DFT results

1. V_O near the a-Al₂O₃/1L-WSe₂ interface, 3-coordinated site (all Al) in amorphous Al₂O₃, 4.9 Å away from interface 2: r²SCAN+rVV10 (remark: one site in one model; a metastable level in HSE06; the same calculation in HSE06 missed its lab check) (+1/0) charge transition level above the VBM of monolayer WSe₂ 0.51 eV
2. O interstitial near the amorphous HfO₂/monolayer WSe₂ interface, distance to interface 2 = 6.8 Å, in a-HfO₂, local coordination 2 Hf + 1 O at q = 0, 3 Hf at q = -2: r²SCAN+rVV10 (remark: one site in one model; one charge is only metastable; its depth differs with its charge; the same calculation in HSE06 missed its lab check) (0/-2) charge transition level above the VBM of monolayer WSe₂ -0.58 eV